Benchmark for NaYSe2 (R-3m)

Lattice constant a
- expt.: 4.118 Å (NaFeO2 type)
- calculated, r2SCAN: 4.131 Å
- calculated, PBEsol: 4.086 Å
- calculated, PBE: 4.143 Å

Lattice constant c
- expt.: 20.82 Å (α-NaFeO2 type, hexagonal axes)
- calculated, r2SCAN: 20.78 Å
- calculated, PBEsol: 20.69 Å
- calculated, PBE: 21.01 Å